Simulation summary

orthorhombic zinc gallium telluride (Aem2, no. 39) was studied in PET-OMat-S (machine-learned potential), where its E − E(I-4 ordering) equals 8.132 meV atom⁻¹.
tetragonal TiHfPbCaO6 (P-42_1m, no. 113) was studied in SCAN (remark: doubtful: it includes the strain energy of another functional's geometry), where its E − E(I-4 ordering) equals 1.227 meV atom⁻¹.
triclinic WZrS4 (tungsten zirconium sulfide) (P1, no. 1) was studied in MS2 (remark: doubtful: it includes the strain energy of another functional's geometry), where its E − E(I-4 ordering) equals -73.13 meV atom⁻¹.
Within PBE, orthorhombic AlCuSiSe4 (Ama2, no. 40) is found to have an E − E(I-4 ordering) of 131.8 meV atom⁻¹.
tetragonal NaLiGa2Te4 (sodium lithium gallium telluride) (P-42_1m, no. 113) was studied in WC (remark: doubtful: it includes the strain energy of another functional's geometry), where its E − E(I-4 ordering) equals 106.1 meV atom⁻¹.
Within RPBE, CdIn2Te4 (Fmm2) (remark: doubtful: it includes the strain energy of another functional's geometry) is found to have an E − E(I-4 ordering) of 4.523 meV atom⁻¹.
Within PBE, orthorhombic zinc aluminum selenide (Fmm2, no. 42) is found to have an E − E(I-4 ordering) of 8.987 meV atom⁻¹.
Within PET-OMAD-S (machine-learned potential), tetragonal zinc gallium sulfide (I-42m, no. 121) is found to have an E − E(I-4 ordering) of 6.101 meV atom⁻¹.